Calculations on the reaction Ru(C6H6)(chd·H)* + H2 → RuH(C6H6)* + chd·H2 on amorphous Si3N4 with 4.3 NH2 and 4.3 NH per nm², carrying the product of N-H* + Ru(C6H6)(chd) → N-Ru(C6H6)(chd·H)* (in-plane cell area 1.16 nm²) with optB88-vdW//r2SCAN+rVV10 (remark: not checked against measurements; a lower path may exist; a spin crossing wasn't calculated; its edge-sharing tetrahedra may be unusually reactive; one patch of a glass that a learned potential made; the precursor's own reaction is doubtful; the slab has a lower form) yield an activation barrier (from the adsorbed state) of 0.47 eV and a transition-state energy (relative to the separated reactants) of 0.30 eV.
With r2SCAN ΔSCF on r2SCAN+rVV10 geometries, we obtain for a C atom (in C6H18N3Sn; bonded to 3 H and N; C-N 1.47 Å) of the adsorbed product of the step O-H* + Sn(NMe2)4 → O-Sn(NMe2)3* + HNMe2 on hydroxylated (001) surface of monoclinic HfO$_{2}$ with 7.6 bridging OH groups per nm² (adsorbate coverage of 0.95 per nm²) (remark: not checked against measurements; the product may have lower forms) a core-level C 1s binding-energy shift (relative to C bonded to 3 H and N in gaseous Sn(NMe2)4) of -0.45 eV, an initial-state part of the C 1s shift (relative to C bonded to 3 H and N in gaseous Sn(NMe2)4) of 0.74 eV and a final-state (screening) part of the C 1s shift (relative to C bonded to 3 H and N in gaseous Sn(NMe2)4) of -1.19 eV.
Calculations on an O atom (neighbours Ga at 1.88 Å (which has 4 O), Ga at 1.92 Å (5 O), In at 2.11 Å (4 O); 3.41 Å from the defect) at an O vacancy (charge 0; the missing O was bonded to 2 In and 2 Zn; nearest metals In at 1.8 Å, In at 2.2 Å, Zn at 2.5 Å and Zn at 2.6 Å) in reduced-density amorphous InGaZnO$_{4}$ (ρ = 5.24 g cm⁻³) with r2SCAN with half a core hole (remark: such values missed their lab check; a learned potential made the glass) yield a shift of the onset of the O K-edge absorption (relative to the same atom without the defect) of -0.48 eV and a shift of the centroid of the O K-edge absorption (relative to the same atom without the defect) of 0.53 eV.
With r2SCAN ΔSCF, we obtain for an O atom (bonded to 1 Si at 1.67 Å and 1 W at 1.91 Å with an angle of 103°; 2.1 Å into the amorphous SiO2 from the electrode's outer plane) in a stack of amorphous SiO$_{2}$ capacitor with W(110) electrodes and 1.8 excess O atoms per nm² (remark: atoms' shifts narrowly missed their lab check; one small model of the interface; the stack has a lower, rebuilt form; the oxide's binding energies are probably too high) a core-level O 1s binding energy (from the Fermi level, calibrated to one measured line) of 530.08 eV.
Calculations on Ru(C$_{6}$H$_{6}$)_ads → Ru_ads + C$_{6}$H$_{6}$_ads on ruthenium (0001) with RPBE//rev-vdW-DF2 (remark: this method puts whole depositions too far uphill) yield a reaction energy (each species adsorbed separately) of 0.34 eV.
With PBEsol, we obtain for the polar Pca2₁ phase of HfO$_{2}$ with 18.8 cat.% Ce (stress-free, Hf$_{26}$Ce$_{6}$O$_{64}$ SQS supercell, one configuration) a mean static permittivity (at fixed strain) of 26.8, a static permittivity along the long axis a (at fixed strain) of 23.2, a static permittivity along b (at fixed strain) of 28.0 and a static permittivity along the polar axis c (at fixed strain) of 29.2.
With HSE06 (relaxed in HSE06), we obtain for interstitial Cl in amorphous In2O3 (at a site where it rests at charge -1 as a chloride ion, with Cl bonded to In at 2.67 Å, In at 2.84 Å, In at 2.87 Å, In at 2.88 Å, Fermi level at the conduction band minimum, against ½Cl2) (remark: a learned potential made the glass; not checked against measurements; one site in one model) a formation energy (charge -1) of -0.34 eV.
Calculations on the reaction HfCp(NMe2)3 → Hf(C5H5)(NMe2)2* + NMe2* (opening one of the surface's Si-O bonds; HfCp(NMe2)3 = (cyclopentadienyl)tris(dimethylamido)hafnium) on dehydrated a-SiO$_{2}$ (1.4 free OH nm⁻², strained and exposed Si) (in-plane cell area 1.45 nm², pressure of the gas 10 Pa) with transition-state theory on rev-vdW-DF2//r2SCAN+rVV10 (remark: this method missed its lab check on sticking probabilities; a lower path may exist; an unconfirmed saddle; one patch of a glass that a learned potential made; the adsorbed molecule has a nearly broken bond; the slab has a lower form; with estimated vibrations) yield a Arrhenius activation energy of the reaction from the adsorbed state (250 °C) of 1.21 eV and a log10 of the rate constant of the reaction from the adsorbed state in s⁻¹ (250 °C) of 5.0.
Calculations on CH$_{3}$C(CH$_{2}$)NC(CH$_{3}$)N(a) → CH$_{3}$C(CH)NC(CH$_{3}$)N(a) + H(a) on NiAl(110)-Al/Ni with harmonic transition-state theory on rev-vdW-DF2 (remark: this method missed its lab check on barriers) yield a log10 of the forward rate constant in s⁻¹ (200 °C) of 5.9, a log10 of the forward rate constant in s⁻¹ (300 °C) of 6.9, a log10 of the forward rate constant in s⁻¹ (400 °C) of 7.7 and a log10 of the backward rate constant in s⁻¹ (300 °C, per site at unit coverages) of 6.9.
With r2SCAN+rVV10, we obtain for a free-standing brookite TiO$_{2}$(111) slab with 2 cation layers (orientation given in the axes of a 9.2 × 5.4 × 5.1 Å cell, both faces clean) (remark: not checked against measurements) a mean cation Bader charge in cation layer 1 (counted from the face with the higher vacuum level) of 2.29 e and a mean cation Bader charge in cation layer 2 (counted from the face with the higher vacuum level) of 2.28 e.
With PBE0-D3(BJ), we obtain for the gas-phase reaction TiHCl3 → TiCl2 + HCl (remark: not checked against measurements) a reaction enthalpy at 298 K of 209.7 kJ/mol and a reaction entropy at 298 K and 1 bar of 153 J/(mol K).
With B3LYP-D4/C-PCM with no outer waters, we obtain for aqueous [B(C2H3O2)(OH)3]⁻ (tetrahedral, singlet, ligand bound by 1 carboxyl O; ligand, in any protonation state: acetate) a O-H bond length of the most positive H of 0.967 Å, a zero-point energy of 255.5 kJ/mol and a coordination number of B of 4.
With RPBE on rescaled r2SCAN geometries, we obtain for an isolated 2.37 nm thick (100) slab of cubic molybdenum (Mo) (Im$\bar{3}$m, cubic) (conduction along [001] at 300 K, 15 atomic planes thick) (remark: not checked against measurements) a ballistic conductance per width of 24.6 G₀/nm, a ballistic conductance per cross-sectional area of 0.801 ×10¹⁵ S/m², a ratio to the bulk's ballistic conductance per area of 0.642 and a ratio to the bulk's conductivity (at the same constant relaxation time) of 0.417.
With DD-r2SCAN, we obtain for a Mg dopant on a Hf site (MgHf) in monoclinic HZO (HfZrO$_{4}$) (Pc, monoclinic) (total magnetic moment 1 μB for q = -1 and 0 μB for q = -2) (remark: one charge is never the lowest (negative U); the host also self-traps holes; such values missed their lab check) a vertical photoionization energy (hole release from charge -1) of 3.01 eV.
Calculations on an Ar substitutional (ArAl) in cubic aluminum (Al) (Fm$\bar{3}$m, cubic) with RPBE + defect scattering theory yield a residual resistivity in the dilute limit of 3.84 μΩ cm per at.%.
With r2SCAN, we obtain for an O atom (bonded to 2 In and 1 Ga; 3.20 Å from the defect) at interstitial H (charge +1; as a hydroxyl; nearest metals In at 2.6 Å, In at 2.6 Å, In at 3.0 Å, In at 3.1 Å and In at 3.2 Å) in amorphous In-Ga-Zn oxide (In:Ga:Zn = 10:1:1) (remark: not checked against measurements; a learned potential made the glass; includes a lasting rearrangement of the glass; without the cell's charged background, about 0.2 eV higher per unit of positive charge; with the core hole its sign may differ) an initial-state O 1s binding-energy shift (relative to its element's mean in the defect-free film) of -0.04 eV and an initial-state O 1s binding-energy shift (relative to the same atom without the defect) of -0.04 eV.